PBEsol gives NaAg3ZrS4 in P-43m a directional harmonic mean hole mass ⟨1/m_h*⟩⁻¹ of 0.714 m0, a Hill-averaged shear modulus G_H of 14.57 GPa, a VRH Young's modulus of 38.93 GPa, an elastic stiffness coefficient c11 of 72.22 GPa and an elastic stiffness coefficient c12 of 23.34 GPa.

PBEsol gives Ag2ZnSiTe4 in I-4 an electron effective mass m* of 0.07 m0.

MS0 predicts that TiPdAu in I4mm (-1% isotropic strain within the (110) plane) has a volume per atom of 15.5 A^3/atom.

SCAN gives A15 Cr3Ge (-3% isotropic strain within the (111) plane) a DOS within ~0.2 eV of E_F of 0.715 states/eV per atom.